Computed values

Formula; Case; Functional; Remark; Result
amorphous MgAl2O4; reaction Al-O + H2O → Al-OH + H-O of one molecule with one Al-O bond, at one 1.75 Å bond picked for a low product, with the attacked Al bonded to 4 O, and the leaving O to 2 Al and 1 Mg at angles of 96° and 132° to the bond; r²SCAN+rVV10; "this method missed its lab check on reaction energies; a learned potential made the glass; other bonds change too; the search is unsure in glasses with a metal; the molecule falls apart with no barrier; the attacked bond doesn't fully break; includes a lasting rearrangement of the glass"; product-state energy with the free molecule plus empty glass as the zero of energy (negative = more stable) -1.25 eV
gaseous AlBrI; name: bromoiodoaluminium; ωB97M-V//ωB97X-D3(BJ); -; "change in cation energy upon geometry optimization from the neutral structure -0.90 eV; negative-ion energy change on relaxing from the neutral's geometry -0.63 eV"
Al(CH₃)₂Cl + SiCl₄ → Al(CH₃)Cl₂ + SiCl₃CH₃ TS (ligand exchange, gas phase); on the singlet potential energy surface; ωB97X-D3(BJ); -; "forming Si–C bond length 2.32 Å; Si–C Mayer bond order (forming bond) 0.54"
a-In-Ga-O (cation ratio In:Ga = 1:1); In atom (bonded to 6 O at 2.05 to 2.54 Å), non-defective cell, melt-quench realization 1; HSE06 on r²SCAN geometries; "such values missed their lab check, which had only other elements; a learned potential made the glass"; ¹¹⁵In C_Q 307 MHz
crystal-to-vapor transition 1/3 Os₃(CO)₁₂ → OsC₄O₄; molecular crystal, sp. gr. P21/c, Z(primitive) = 4; r²SCAN+rVV10//rev-vdW-DF2; the same calculation in rev-vdW-DF2 missed its lab check on differences between like compounds; "static sublimation energy without vibrational contributions 207.6 kJ/mol; sublimation enthalpy ΔH_sub at 298 K 201.4 kJ/mol"
reaction SiF(NH₂)₂(NHSiH₃) + H₂SO₄ → SiH₃(NH₂) + SiF(NH₂)₂(OS(O)₂(OH)) in water; pure water as a continuum only, non-dissociated solutes at 1 mol/L; LC-ωPBE-D3(BJ)/SMD//B3LYP-D4; checked against only a few measurements; Gibbs free energy of reaction at 25 °C -81.3 kJ/mol
amorphous In-Ga-Zn oxide (In:Ga:Zn = 5:1:6); "O atom (bonded to 2 In and 1 Ga; 2.51 Å from the defect) at interstitial H (charge -1; as H on metal; nearest metals In at 1.9 Å, In at 2.0 Å, In at 2.2 Å, Zn at 2.9 Å and In at 3.5 Å)"; DFT-r2SCAN; "such values missed their lab check; a learned potential made the glass; usually not the lowest form at this charge; includes a lasting rearrangement of the glass"; "nuclear quadrupole coupling constant C_Q of ¹⁷O 4.56 MHz; asymmetry η_Q of the quadrupole coupling tensor 0.18"
w-aluminium nitride; Fe(Al) center, within the relaxation time approximation at 300 K, 1 × 10^20 defects per cm^3, each with charge +1 and 4 unpaired electrons, no scattering by free carriers; PBEsol (partly with r²SCAN force constants) + T-matrix and Boltzmann transport; "the same calculation in r2SCAN missed its lab check on dopants that give free carriers; the defect's scattering is probably a little low; leaves out scattering by the defect's spin or reorientation; the force constants are rough; sensitive to a small gap between the defect's levels"; "frequency at which the cumulative κ_L reaches 50% of its total 3.4 THz; cutoff phonon mean free path for 50% accumulation of κ_lat 230 nm"